First-principles data

HSE06 predicts that the SrAg₂In₅(010) surface (Immm, orthorhombic) (slab thickness = 12.2 Å) (remark: doubtful: it includes the strain energy of another functional's geometry) has a surface energy of 0.68 J/m².
r²SCAN+SOC predicts that the (10-10) surface of Rb2NaIrBr6 (P-3m1) (12.7 Å film) has a surface energy of 0.11 J/m².